Calculated properties

With r2SCAN + harmonic transition-state theory, we obtain for regular Zn–O bond near the interface between amorphous InGaZnO4 and amorphous SiO2 on top of it (0.6 Å into the amorphous SiO2 from interface 1, total charge 0, reaction: Zn-O + HCl → Zn-Cl + H-O) (remark: one path at one site in one model; only H's modes are counted, with one too many at the saddle; no tunnelling; not checked against measurements) a hydrogen-to-deuterium isotope effect on the forward reaction rate at 125 °C of 0.8, a hydrogen-to-deuterium isotope effect on the forward reaction rate at 400 °C of 0.9, a reverse H/D kinetic isotope effect at 125 °C of 1.5 and a reverse H/D kinetic isotope effect at 400 °C of 1.3.
With r2SCAN+rVV10, we obtain for a free-standing (0001) film of 3 cation layers cut from wurtzite (P63mc) ZnO (2×2 cell, with 1 × (O²⁻ added on the positive face and O²⁻ taken off on the negative face) per 36 Å² cell) (remark: not checked against measurements; rough, as the bare film leaves this phase) an energy change relative to the bare film per pair of surface charges added (negative = favorable) of 2.598 eV.